Computed values

* gaseous Ta(NtBu)F, name: (tert-butylimido)fluorotantalum: ωB97X-D3(BJ) zero-point vibrational energy (ZPVE) 3.509 eV
* gaseous Se(SH)2⁻, doublet, anion of: bis(sulfanyl)selenium: ωB97X-D3(BJ) zero-point vibrational energy (ZPVE) 0.475 eV, lowest harmonic vibrational frequency 101 cm⁻¹, highest vibrational frequency in the harmonic approximation 2742 cm⁻¹